Calculated properties

Task: estimate the r2SCANh result for KV4O10 in Cmcm (remark: in its own antiferromagnetic order).
Answer: magnetic moment per atom 0.0 μ_B/atom

Q: What does BLYP give for double perovskite Cs2NaFeCl6 in Fm-3m (remark: in its own antiferromagnetic order)?
A: The magnetic moment per atom is 0.0 μ_B/atom.